formula, system, method, remark, "core-level Zr 3d5/2 binding energy (from the vacuum level of the adsorbate-free surface, calibrated to one measured line) [eV]"
clean monoclinic ZrO₂(1̄11) slab, "surface Zr atom (bonded to 6 O, and to F of the adsorbate; 1.1 Å below the adsorbate-free surface's top heavy atom) beside intact adsorbed CHF3, coverage 0.75 per nm²", r2SCAN ΔSCF on r2SCAN+rVV10 geometries, "its lab check passed, but had no case like this; its calibration, in a metal, may not carry over; less sure for a transition metal in a compound", 186.94